DFT results

compound & method & energy from the start [eV] \\
\hline
Si: the Si(001) surface with 6 O added, structure 84bd3a & PBEsol & -7.24 \\